First-principles data

Q: What does r2SCAN give for Co₄IrGa₈ (P4/mmm, no. 123)?
A: The crystallographic density D_x is 8.89 g cm⁻³, the energy relative to the most stable decomposition products is 42 meV per atom, the E_coh per atom is 3.98 eV per atom and the density of states at the Fermi energy is 0.40 per eV per atom.

Task: estimate the r2SCAN result for Ag2InAlO4 (C2/m).
Answer: magnetic moment 0.00 μ_B/atom

Task: estimate the r2SCAN result for TlAgF₄ (C2/c, no. 15).
Answer: heat of formation -1.72 eV per atom

Task: estimate the r²SCAN+rVV10 result for Nb₃Rh₂As₂ (P-3, no. 147) (remark: the magnetic order is undecided).
Answer: magnetic moment 0.01 μ_B/atom

Q: What does r²SCAN+rVV10 give for NbSn₂Bi (C2/m, no. 12)?
A: The heat of formation is -0.05 eV per atom.

Q: What does r2SCAN give for the (113) face of Sc₂Co₂Pd₂CdIn (P4mm, no. 99)?
A: The surface formation energy is 1.59 J m⁻².

Q: What does r²SCAN+rVV10 give for Ta₂VBi (P2₁/m, no. 11)?
A: The volume per atom is 21.3 A^3/atom.

Task: estimate the r²SCAN+rVV10 result for PtTiF₇ (Ccce, no. 68).
Answer: magnetic moment 0.00 μ_B/atom

Q: What does r²SCAN+U give for Al₂VO₄ (Pma2, no. 28)?
A: The volume per atom is 9.6 A^3/atom.

Q: What does r2SCAN give for Cu₅Si₂S (Cmcm, no. 63)?
A: The heat of formation is -0.06 eV per atom.

Task: estimate the r²SCAN+rVV10 result for ZrO(CO3) (Pnma).
Answer: volume per atom 12.7 A^3/atom

Task: estimate the r2SCAN result for the (001) face of V₂PdAu₂ (Immm, no. 71).
Answer: surface formation energy 1.43 J m⁻²

Q: What does r2SCAN give for Ti₆Pt₂CN (R-3, no. 148)?
A: The heat of formation is -1.15 eV per atom.

Q: What does LDA give for the (221) surface of VPt3 (Pm-3m)?
A: The E_vac − E_F is 5.32 eV.

Q: What does r²SCAN+U give for VAsO₄ (Pnma, no. 62)?
A: The volume per atom is 11.8 A^3/atom.

Task: estimate the r2SCAN result for PaIr₃B₂ (P6/mmm, no. 191).
Answer: crystallographic density D_x 16.16 g cm⁻³, energy relative to the most stable decomposition products 491 meV per atom, E_coh per atom 6.91 eV per atom and density of states at the Fermi energy 0.21 per eV per atom